{"formula": "NaInSe₂", "sg": "No. 166", "case": "for T = 300 K", "xc": "r²SCAN", "median velocity of phonons carrying heat along the best-conducting direction [km s⁻¹]": 1.5, "median lifetime of heat-carrying phonons along the direction of highest thermal conductivity [ps]": 3.7}
{"formula": "Bi2MnSe4", "sg": "C2/m", "case": "at 300 K", "xc": "r2SCAN+rVV10", "median phonon mean free path for heat conduction [nm]": 13, "v_median of heat-carrying phonons [km s⁻¹]": 1.4, "median relaxation time of heat-carrying phonons [ps]": 9.0}